Crystal; System; Method; Remark; Molecular adsorption energy (negative if bound) [eV]
amorphous SiO₂ with 4.1 OH per 100 Å² of surface; "bis(cyclopentadienyl)dimethylhafnium adsorbed on a full inhibitor layer of acetic acid (bound by AcOH + OH* → C2H3O2* + H2O; 3.4 per nm²), less one molecule per cell,, 1.45 nm² of surface per supercell"; rev-vdW-DF2//r2SCAN+rVV10; "not checked against measurements; one patch of a glass that a learned potential made; the slab has a lower form"; -0.69
amorphous Si₃N₄ with 4.3×10¹⁴ cm⁻² NH₂ and 4.3×10¹⁴ cm⁻² NH; "tetrakis(dimethylamido)hafnium adsorbed on a full inhibitor layer of dichlorodimethylsilane (bound by SiMe2Cl2 + H* → SiC2H6Cl* + HCl; 2.6 per nm²), 1.16 nm² of surface per supercell"; ωB97M-V//r2SCAN+rVV10; "not checked against measurements; one patch of a glass that a learned potential made; the slab has a lower form"; -0.88
amorphous HfO2 with 6.7 OH per nm², carrying the product of O-H* + RuCp2 → O-Ru(C5H5)* + CpH; H2 adsorbed, 1.19 nm² of surface per supercell; optB88-vdW//r2SCAN+rVV10; "not checked against measurements; one patch of a glass that a learned potential made; the reference surface relaxed to a lower form"; -0.19
clean ruthenium (0001) surface; "MoO2Cl2 adsorbed on a full inhibitor layer of butanal (bound by butanal → C4H7O* + ½ H2; 3.8 per nm²), less one molecule per cell,, 1.57 nm² of surface per supercell"; optB88-vdW//r2SCAN+rVV10; not checked against measurements; -2.78
amorphous Al2O3 with 7.2 OH per nm²; "tetrakis(dimethylamido)molybdenum adsorbed on a full inhibitor layer of aniline (bound by aniline + OH* → C6H6N* + H2O; 4.5 per nm²), 1.11 nm² cell"; rev-vdW-DF2//r2SCAN+rVV10; "not checked against measurements; one patch of a glass that a learned potential made; the slab has a lower form"; -0.58
bare W(110); "dicarbonyl(methylcyclopentadienyl)(nitrosyl)molybdenum adsorbed on a full inhibitor layer of butanethiol (bound by BuSH → C4H9* + S* + ½ H2; 2.7 per nm²), less one molecule per cell,, 1.48 nm² cell"; optB88-vdW//r2SCAN+rVV10; not checked against measurements; -1.14